Calculated properties

Task: estimate the WC result for rhombohedral Na6BaAs (R-3m) (at the lattice parameters of BaNa6Sb).
Answer: computed E_gap 0.0 eV